DFT results

* LiInO2 in I41/amd: AM05 volume 11.2 Å³/atom
* monoclinic ordered Sn0.5Si0.5O2 in C2, -0.8% uniaxial strain parallel to [010]: GGA-PBEsol longest distance from Sn to its first shell of neighbours 1.945 Å, mean transverse strain 0.247 %
* monoclinic Ni2Cu3 in C2/m: GGA-PBE calculated band gap 0.00 eV
* Mn4AuZn3 in P4/mmm, -0.5% uniaxial strain along [100]: GGA-PBEsol density of states within about 0.2 eV of the Fermi level 0.606 states/eV per atom, spin polarisation near the Fermi level -33.78 %, largest spin moment on one atom 3.783 μB
* WC-type NbN in P-6m2: LDA (VWN) density of states within about 0.2 eV of the Fermi level 0.122 states/eV per atom
* trigonal cadmium(II) sulfide in P3m1, (0001)-plane biaxial strain: +1.5%: r²SCAN strain normal to the (0001) plane -1.384 %
* C in Fd-3m: PBE0@PBE calculated smallest direct gap 7.609 eV; vs lab value: smallest direct gap 7.0 eV (diamond, approximate, optical spectrum threshold)
* VNbC2 in P4/mmm: PET-OMAD-S (machine-learned potential) energy relative to the R-3m order 34.60 meV/atom
* orthorhombic ordered W0.25Mo0.75Se2 in Pmm2, (010)-plane biaxial strain: -1.5%: HSE06@PBE calculated band gap 1.39 eV
* MgP2ZrS6, 2D form: LDA calculated band gap 0.00 eV
* hexagonal Ti6GaBSb in P-6, P = 16 GPa: GGA-PBEsol density of states within about 0.2 eV of the Fermi level 0.617 states/eV per atom
* tetragonal TiTaNbCo9 in P4mm: GGA-PBEsol volume 11.3 Å³/atom
* rhombohedral GaAlAsSb in R3m: GGA-PBE shear modulus (Hill average) 33.78 GPa, Young's modulus (Hill average) 83.98 GPa, elastic constant C11 105.7 GPa, elastic constant C12 32.15 GPa, elastic constant C13 25.60 GPa
* beta-gallium(II) sulfide, (0001)-plane biaxial strain: -1.5%: PBE+D3(BJ) (remark: without LO-TO splitting) highest zone-center phonon frequency 367 cm-1; vs lab value: unstrained GaS (β, P63/mmc): highest zone-centre phonon 360.7 cm⁻¹ (298 K, A1g mode, Raman)
* trigonal BAl5N5P in P3m1, +2.4% uniaxial deformation along [0001], cell otherwise fixed: LDA calculated band gap 1.26 eV
* Sr2Cu3O5 in Immm, -2% biaxial strain in the (100) plane: PBE+D3 density of states within about 0.2 eV of the Fermi level 0.342 states/eV per atom